KSbF$_5$ (P1) / DFT-HSE06 / calculated band gap: 4.7 eV
BeMgTe$_2$ (Pna2$_1$) / G0W0 with spin-orbit coupling / calculated band gap: 3.7 eV
Bi2Sb2SiO8 (Pcca) / DFT-r2SCAN / calculated band gap: 2.3 eV
LuCaLi$_3$SiN$_4$ (C2/m) / DFT-HSE06 / calculated band gap: 2.4 eV